Simulation summary

C24H12B2N4S4 (P-1) (at 2 GPa) was studied in HSE06+D3(BJ) (remark: without LO-TO splitting), where its top optical phonon equals 3260 cm⁻¹.

Within SCAN, LaFeSi3 (I4mm) (-3% uniaxial strain along [110]) is found to have a density of states within about 0.2 eV of the Fermi level of 0.431 states/eV per atom.

Within GW (G0W0 from HSE06), Sc2Si4O11 (P-1) is found to have a computed band gap of 7.70 eV.

Within r²SCAN, CrRu5Si4 (P4/mmm) (remark: not the ground state) is found to have an elastic Debye temperature of 523.0 K.

W3Co4Ag (P3m1) was studied in r²SCAN, where its density of states within about 0.2 eV of the Fermi level equals 0.885 states/eV per atom, its spin polarisation near the Fermi level equals -43.32 % and its largest spin moment on one atom equals 1.955 μB.

Nb4Ru4CN3 (I4mm) was studied in rev-vdW-DF2, where its density of states within about 0.4 eV of the Fermi level equals 0.686 states/eV per atom.

C20H10Br8O4 (P-1) was studied in DD-PBE0, where its computed band gap equals 4.10 eV.

ordered Hf2In0.5Al0.5 (Cmmm) (same cell size and shape as Hf4InSn) was studied in r²SCAN, where its mean distance to the nearest neighbour equals 3.029 Å and its mean distance from the Al site to its 14 nearest neighbours equals 3.240 Å.

In4Al3P5As2 (R3m) (+2% [11-20] uniaxial strain) was studied in GGA-PBEsol, where its computed smallest direct gap equals 0.736 eV.

Mn2Ga5 (P4/mbm) ((110) in-plane biaxial strain of +3.6%) was studied in GGA-PBEsol, where its strain normal to the (110) plane equals -1.684 %.

CaPt4Ag (F-43m) was studied in PBEsol+SOC, where its computed band gap equals 0.00 eV.

ScAgSe2 (P-3m1) ((10-10) in-plane biaxial strain of +1.5%) was studied in HSE, where its computed smallest direct gap equals 2.300 eV, its hole mass (harmonic mean over directions) equals 0.295 m_e, its energy relative to the unstrained cell equals 2.935 meV/atom and its mean in-plane stress, positive in tension equals 1.397 GPa.